Computed values

compound	symmetry	case	theory	remark	result
Mo4MnB2Si	#69	neutral B self-interstitial, 32-site supercell	DFT (PBEsol)	not the ground state	N(E) within ~0.4 eV of EF 0.613 states/eV per atom; spin polarization near the Fermi level 9.43 %; net magnetic moment of the simulation cell (spin only) 7.774 μB; maximum local spin moment 1.823 μB
Ta8W	I4/mmm	neutral H interstitial, 27-atom cell	HSE06 hybrid DFT	-	N(E) within ~0.4 eV of EF 0.906 states/eV per atom